DFT results

Within mBEEF, HfNiTi2Si4 in Pm is found to have a ΔHf of -0.5 eV atom⁻¹. Within PBEsol, RbKAu2SeS in Amm2 ((001) biaxial strain, ε = -0.5%) is found to have an average volume per atom of 29 Å3/atom. Within PBEsol, LaCuSnS3 in Ama2 is found to have a ΔHf of -1.1 eV atom⁻¹. Within r²SCAN+rVV10, LaCuSb in P6_3/mmc is found to have a ΔHf of -0.9 eV atom⁻¹. Within PBEsol+D3(BJ), Sr3Ca5N4F4 in Cm (remark: doubtful: it includes the strain energy of another functional's geometry) is found to have a ΔHf of -2.2 eV atom⁻¹. ScGaAu2O6 in P2/m was studied in r²SCAN, where its theoretical density equals 8.243 g/cc, its mean NN distance equals 1.985 angstrom, its unit cell dimension a equals 6.307 angstrom, its b equals 3.067 angstrom, its lattice parameter c equals 6.464 angstrom and its interaxial angle β in the conventional cell equals 103.1 °. Within PBEsol, FrRbAg2Te2 in P-3m1 is found to have a directionally averaged hole effective mass (harmonic mean) of 0.104 mₑ, a Voigt–Reuss–Hill shear modulus of 15.09 GPa, a modulus of elasticity (Hill average) of 38.16 GPa, an elastic tensor component C11 of 67.37 GPa and an elastic tensor component C12 of 30.88 GPa. Within r²SCAN+SOC, RbPbH2 in C2 (remark: doubtful) is found to have a directionally averaged hole effective mass (harmonic mean) of 1.453 mₑ.